{"formula": "InGaSe3", "sg": "R32", "xc": "LDA", "C33 [GPa]": 107.5, "C44 [GPa]": 13.17, "Poisson's ratio (Voigt–Reuss–Hill average)": 0.377, "longitudinal wave speed cL in a polycrystal [km s⁻¹]": 4.031, "polycrystalline transverse sound velocity [km s⁻¹]": 1.792, "θD^el [K]": 211.8}